Q: What does r2SCAN+rVV10 with HSE06 band edges give for the V_S defect in GaS (gallium(II) sulfide) [R-3m] (defect formation energy minimized over growth conditions)?
A: The energy of defect formation with the Fermi level at the gap centre is 1.64 eV.

Task: estimate the DFT (r2SCAN) result for the B2 iron rhodium (111) surface [Pm-3m] (outermost layer a half-occupied layer of Fe, subsurface Rh).
Answer: scalar surface stress ½ Tr f (positive if tensile) 1.3 N/m